First-principles data

formula & space group & method & result \\
\hline
ZnAu$_2$Li & Fm$\bar{3}$m & r2SCAN meta-GGA & solar absorptance of a flat surface 15 %; plasmonic quality factor −ε$_1$/ε$_2$ at 633 nm 2.49; optical reflectance for 633 nm light 85 %; T$_{vis}$ (daylight, 10 nm thick film) 34 % \\
C15 Al$_2$Ca & Fd$\bar{3}$m & r2SCAN meta-GGA & solar absorptance of a flat surface 33 %; plasmonic quality factor −ε$_1$/ε$_2$ at 250 nm 1.39; optical reflectance for 250 nm light 68 %; T$_{vis}$ (daylight, 10 nm thick film) 29 %; polarization contrast in reflectance at 250 nm 0 points \\
Pt$_5$GeP & P4/mmm & r2SCAN meta-GGA & solar absorptance of a flat surface 43 %; plasmonic quality factor −ε$_1$/ε$_2$ at 800 nm 0.00; optical reflectance for 800 nm light 56 %; T$_{vis}$ (daylight, 10 nm thick film) 13 %; polarization contrast in reflectance at 800 nm 0 points \\
CdPt$_2$Ca$_2$ & Immm & r2SCAN meta-GGA & solar absorptance of a flat surface 45 %; plasmonic quality factor −ε$_1$/ε$_2$ at 633 nm 0.00; optical reflectance for 633 nm light 43 %; T$_{vis}$ (daylight, 10 nm thick film) 35 %; polarization contrast in reflectance at 633 nm 19 points; average interband ε$_2$ from 800 to 2500 nm 16.6 \\